rhombohedral Sr3VAsO8 in R3m, #160 by DFT-r2SCAN (remark: without LO-TO splitting) => top optical phonon 898 cm-1
monoclinic In2Ga2S3Se in Cm, #8, (100)-plane biaxial strain: +3%, cell clamped out of plane by r2SCAN+D3(BJ) (remark: without LO-TO splitting) => top optical phonon 321 cm-1
tetragonal Mg2TiSn in P4/mmm, #123 by DFT-HSE06 (remark: without LO-TO splitting) => top optical phonon 298 cm-1
CaMnF6 in R-3m by DFT-PBEsol (remark: without LO-TO splitting) => top optical phonon 631 cm-1
Ta4Au in I4/m, +2% biaxial strain in the (110) plane, other dimensions held by DFT-PBEsol (remark: without LO-TO splitting) => top optical phonon 171 cm-1
tetragonal KMnF2Cl2 in P4/mmm, #123 by HSE03 (remark: without LO-TO splitting) => top optical phonon 474 cm-1
tetragonal MoMn2Pt in P4/mmm, #123, in the CrMn2Pt lattice by DFT-r2SCAN (remark: doubtful: a control may not isolate what it is meant to, or may not be quite as described; without LO-TO splitting) => top optical phonon 263 cm-1
tetragonal SrZn4 in I4/mmm, #139 by DFT-HSE06 (remark: without LO-TO splitting) => top optical phonon 208 cm-1
orthorhombic Sc2InN3 in Immm, #71, biaxially strained by +1.6% in the (010) plane by DFT-PBEsol (remark: without LO-TO splitting) => top optical phonon 540 cm-1
hexagonal Sc3LiIn3Si2 in P-62m, #189 by PET-OMAD-S (machine-learned potential) (remark: without LO-TO splitting) => top optical phonon 480 cm-1
hexagonal Au3Ag2In in P-6m2, #187, +1.5% [11-20]/[0001] shear strain by DFT-PBEsol (remark: without LO-TO splitting) => top optical phonon 168 cm-1
Si2CGe in P3m1 by DFT-PBEsol (remark: without LO-TO splitting) => top optical phonon 757 cm-1
rhombohedral CsLaO2 in R-3m, #166 by DFT-PBEsol (remark: without LO-TO splitting) => top optical phonon 410 cm-1
cubic BaSrSn in F-43m, #216 by DFT (LDA) (remark: without LO-TO splitting) => top optical phonon 102 cm-1
hexagonal AgCuAl2O4 in P-6m2, #187, biaxially strained by +0.5% in the (0001) plane by DFT-r2SCAN (remark: without LO-TO splitting) => top optical phonon 829 cm-1
hexagonal RbZnP in P63/mmc, #194 by DFT-r2SCAN (remark: without LO-TO splitting) => top optical phonon 315 cm-1
monoclinic HgPbSn2S3Se in Pm, #6 by PET-OMAD-S (machine-learned potential) (remark: without LO-TO splitting) => top optical phonon 226 cm-1
monoclinic RbK2TlBr4 in P2/m, #10, biaxially strained by +3.6% in the (001) plane by DFT-r2SCAN (remark: without LO-TO splitting) => top optical phonon 123 cm-1
Li3Ga in Fm-3m by DFT (LDA) (remark: without LO-TO splitting) => top optical phonon 399 cm-1
orthorhombic Y2Se2Te in Immm, #71 by GAM (remark: without LO-TO splitting) => top optical phonon 174 cm-1
cubic PtPdSi in F-43m, #216 by DFT-r2SCAN (remark: without LO-TO splitting) => top optical phonon 325 cm-1
BaZnO2 in P3121, -3% uniaxial strain along [1-100], other dimensions held by DFT-HSE06 (remark: without LO-TO splitting) => top optical phonon 659 cm-1
orthorhombic Zr4NiCu in Cmmm, #65, in the Zr4PdCu lattice by MACE-MPA-0 (machine-learned potential) (remark: without LO-TO splitting) => top optical phonon 191 cm-1
BaAsF in Cmcm, -2% biaxial strain in the (001) plane by PET-MAD-S 1.6 (machine-learned potential) (remark: without LO-TO splitting) => top optical phonon 259 cm-1